{"formula": "wurtzite gallium mononitride", "sg": "P6_3mc", "case": "interstitial Al, charge +3", "xc": "HSE06", "Al–Ga distance (4th to 6th nearest Ga atoms) [Å]": 2.54, "bond-stretching force constant k between Al and its 4th through 6th closest Ga atoms [eV/Å²]": 6.7}